First-principles data

r2SCAN and r2SCAN+rVV10 run on Ag2ZnSiTe4 [I-4, no. 82] (remark: signs depend on the cell's orientation) finished: r41 (electronic contribution) = -5.24 pm/V, r63 (electronic contribution) = -5.21 pm/V, r51 (electronic contribution) = 0.39 pm/V, r13 (electronic contribution) = 0.38 pm/V
HSE06 + spin-orbit coupling run on rubidium gold fluoride (RbAuF6) [R-3, no. 148], positive charge carriers (holes) (remark: The holes are so heavy that they may hop rather than move in bands, which the calculation assumes) finished: maximum S²σ/τ at 300 K = 4.9 ×10¹⁰ W/(m K² s), maximum S²σ/τ at 600 K = 3.4 ×10¹⁰ W/(m K² s), maximum S²σ/τ at 900 K = 2.6 ×10¹⁰ W/(m K² s)